F in place of N in a stack of (010) monoclinic HfO2 between (001) TiN electrodes, in the electrode's outer plane at interface 1, at a site bonded to 5 Ti, 9.4×10¹³ per cm² by r2SCAN meta-GGA (remark: one site in one model) => nearest-neighbor distance of the F atom, to Ti 2.26 angstrom, Q_Bader(F) -0.87 e